Computed values

We ran r2SCAN+SOC on InSnSb [P3m1] and found that its density of states within about 0.2 eV of the Fermi level is 0.372 states/eV per atom and its mean Fermi velocity is 8.658 10⁵ m/s.
When Zr replacing Ti (site 2 of 2) in orthorhombic Ti₃NbGe₈ [#21] (1 in 6) is calculated with PET-OMat-S (machine-learned potential), the substitution energy is -0.31 eV.
We ran DFT-r2SCAN on a (100)-oriented tetragonal ZrPt₇Si₂ surface [#139] (4.0 Å film) and found that its mean distance to the nearest neighbour is 2.475 Å, its distance between the film's outermost nuclei is 2.049 Å and its shortest distance between two atoms is 2.430 Å.
When a (101̄0)-oriented slab of TiCr₂ (about 8 Å thick, with Mn for the outermost Cr) is calculated with DFT (LDA), the work function is 3.92 eV.
When a (100)-oriented tetragonal GaBi₂ surface [#139] (9.3 Å film) is calculated with DFT-HSE06, the calculated band gap is 0.00 eV.
We ran DFT-r2SCAN on monoclinic SiGe [#8] and found that its formation energy is 0.01 eV/atom.
We ran r2SCAN+rVV10 on trigonal WMo₃SSe₇ [#156] and found that its calculated widest gap near the Fermi level is 0.684 eV and its calculated gap between filled and empty levels is 0.684 eV.
When Pd replacing Au in cubic Ti₆PtAu [#200] (1 in 4) is calculated with HSEsol, the density of states within about 0.4 eV of the Fermi level is 0.787 states/eV per atom.
When a (100)-oriented tetragonal MgCdZn₂O₄ surface [#119] (6.6 Å film) is calculated with DFT-PBEsol, the ionization potential is 4.57 eV.
When a neutral Te interstitial in Pt2AgTe3 [P-3m1] (36-atom cell, from the pure elements) is calculated with r2SCAN-L (remark: doubtful: it includes the strain energy of another functional's geometry), the formation energy is 0.96 eV.
When monoclinic KCl₂ [#12] is calculated with DFT-HSE06, the calculated band gap is 4.37 eV.
We ran DFT-HSE06 on Sn replacing Si in hexagonal Ba₅Ga₅Si [#187] (1 in 4) (remark: doubtful) and found that its density of states within about 0.4 eV of the Fermi level is 0.262 states/eV per atom.